HSE06 gives a (100)-oriented surface of melilite-type Ba₂CuGe₂O₇ (slab thickness = 4.2 Å) an ionization energy of 5.97 eV.